Calculated properties

According to r²SCAN, CaHf₄O₁₂Sr₃ (Pm) has a lattice parameter a of 5.718 Å, a lattice constant b of 8.121 Å and a cell length c of 5.782 Å.
According to r2SCAN+SOC, the Sb(Pt) defect in BPt₂ (P6₃/mmc) (sublattice concentration 1/16) has a density of states within about 0.4 eV of the Fermi energy of 0.360 states/eV per atom.
According to AM05, the Cu(Ru) defect (8-fold site) in Al₄CoRhRu₂ (R3m) (sublattice concentration 1/8) has a density of states within about 0.4 eV of the Fermi energy of 0.428 states/eV per atom, a spin polarization near the Fermi level of -1.59 % and a max. atomic spin moment ms of 0.137 μB.
According to LDA, Ag₃AuIn₂Ni₆ (P3m1) has a density of states within about 0.4 eV of the Fermi energy of 1.089 states/eV per atom.